Simulation summary

Formula, Space group, System, Theory, Remark, Result
(100)-oriented Hf8Sn surface, I4/mmm, 9.5 Å thick, SCAN+rVV10, -, calculated Eg 0.0 eV
(001)-oriented Fe2Al surface, I4_1/amd, 16.7 Å thick, DFT-r2SCAN, -, surface formation energy 1.8 J/m2
ordered Sn0.5GeSi0.5C, P1, -, DFT-r2SCAN, -, ρ 5.405 g cm⁻³; nearest-neighbor distance averaged over all atoms 1.898 Å; lattice parameter along the a axis 6.126 Å; lattice constant b 6.195 Å; c lattice constant 6.271 Å; nearest-neighbor distance averaged over Ge atoms 2.078 Å
Ti3ZnN2, P6_3/mmc, "neutral Zn vacancy defect, 48 atoms/cell", DFT-HSE06, -, DOS near EF (about ±0.4 eV) 0.405 states/eV per atom
RbTlAu2I4, I222, -, HISS+SOC, -, calculated Eg 3.4 eV
Cd2Al8Sb2AsP5Se2, Pm, -, DFT-PBEsol, -, atomic volume 24 Å³/atom
Sc2Ru4GaAl, P4/mmm, "Cd substituting for Ga, 1 in 4", DFT-PBEsol, -, ΔE_sub 1.9 eV
wurtzite ZnSe, -, "substitutional Ta impurity at the Zn site, 12.5% Ta-doped", PBEsol+SOC, -, cell spin magnetic moment 2.918 μ_B; max. atomic spin moment ms 1.529 μ_B; magnitude of the largest atomic orbital magnetic moment 0.238 μ_B
RbNaTlBi, R3m, "(11-20) surface, 10.6 Å film", DFT-PBEsol, -, calculated min. direct gap 0.745 eV
LaCu3Ga4, P4/mmm, "neutral Cu-on-Ga antisite, 32 atoms/cell", r²SCAN-L, -, DOS near EF (about ±0.4 eV) 0.448 states/eV per atom
ordered Ga0.25Al0.75Sb, I-42m, "substitutional Sn impurity at the Sb site, site fraction 1/20", DFT-HSE06, -, calculated widest gap in the density of states around EF 1.254 eV; calculated energy gap between occupied and unoccupied states 0.000 eV
ordered Hf0.5Ti0.5Rh3In2, Amm2, -, DFT-PBEsol, -, ΔEf -0.6 eV per atom
(110)-oriented TiAuAl surface, I4mm, 8.3 Å thick, DFT-HSE06, -, DOS near EF (about ±0.2 eV) 0.588 states/eV per atom
ordered LaPd2Ga0.5Al1.5, C222, -, DFT-r2SCAN, -, lattice parameter along the a axis 6.083 Å; lattice constant b 6.475 Å; c lattice constant 9.997 Å
(100)-oriented LaPt2B2C surface, I4/mmm, 9.6 Å thick, r²SCAN+SOC, -, WF 4.2 eV
Ba3InGaSn2, Imm2, -, DFT-PBEsol, -, calculated Eg 0.0 eV
Ti2Nb2In, -, "(010) surface slab, approximately 11 Å thick, indexed in the ordered unit cell, with Ga on the outermost In sites", DFT-HSE06, "doubtful: the cells may be in different spin or electronic states, so their differences needn't come from the stated change", WF 4.1 eV
Ga7P3As4, R3, -, DFT-HSE06, -, calculated widest gap in the density of states around EF 1.975 eV; calculated energy gap between occupied and unoccupied states 1.975 eV
(100)-oriented Fe2ZnAl surface, I-4m2, 3.6 Å thick, PBEsol+SOC, -, WF 4.1 eV
(101)-oriented MgLa2N2 surface, I4/mmm, 10.8 Å thick, HISS+SOC, -, WF 2.5 eV
TiTaRuCo, Pmmm, "substitutional Mn impurity at the Ta site, site fraction 1/8", DFT-PBEsol, -, ΔE_sub 0.2 eV
Mg4Zn3, R-3, "neutral interstitial B atom, 28 atoms/cell", DFT-HSE06, -, DOS near EF (about ±0.4 eV) 0.274 states/eV per atom
(100)-oriented perovskite CaPbO3 surface, -, 8.9 Å thick, HISS, -, ionization potential 7.4 eV
ordered Hf0.5Zr2.5Ru2, P4/mmm, -, DFT (LDA), doubtful: it includes the strain energy of another functional's geometry, ΔEf -0.5 eV per atom